First-principles data

[RPBE] Mn diffusion along the (10-11)[1-210] symmetric tilt grain boundary in hcp Ru (remark: the same calculation in r2SCAN missed its lab check): migration energy of the substitutional manganese–ruthenium vacancy complex along [1-210] = 1.86 eV, migration energy of the substitutional manganese–ruthenium vacancy complex along [10-1-2] = 2.36 eV, Em of the Mn interstitial/interstitialcy along [1-210] = 0.84 eV, Em of the Mn interstitial/interstitialcy along [10-1-2] = 2.09 eV